compound, symmetry, case, theory, remark, net spin magnetisation per cell [Bohr magnetons], largest atomic spin magnetic moment [Bohr magnetons]
FeGe2, P42/mnm, "neutral Fe vacancy, 24-atom cell", AM05, "doubtful: the moment doesn't fit the electron count, so bands are partly filled on this k-mesh", 0.538, 0.132